Simulation summary

Task: estimate the PBEsol on HSE06 geometries result for a complex of boron-site carbon and a hydrogen interstitial in h-BN (at the measured lattice, charge +1, spin 1/2, about C3v symmetry, nucleus: B with 3 N at 1.44 to 1.47 Å, 2.37 Å from the atom with the most spin, mean of 3 alike) (remark: this charge is never the stable one).
Answer: isotropic component of the boron-11 hyperfine interaction -2.12 MHz, A_dip(¹¹B) (A∥ = A_iso + 2A_dip) 0.68 MHz, CQ(¹¹B) 3.42 MHz and net unpaired spin inside the atomic Voronoi polyhedron 0.004 electrons